DFT results

r²SCAN+rVV10 on r²SCAN geometries run on Si(111), with one H on each top Si atom, after 5.2 exchanges per nm² of H for F, one impact of a neutral 50 eV Ar atom, incident along the normal, aimed at a point 0.1 Å from the highest Si atom, on a line that passes 0.10 Å from H 1.5 Å above the top and 0.10 Å from Si at the top, slab at 0 K (remark: not checked against measurements; one trajectory, not a mean) finished: net energy change of the relaxed slab plus any departed species at rest, relative to the pristine slab and the free projectile = 9.84 eV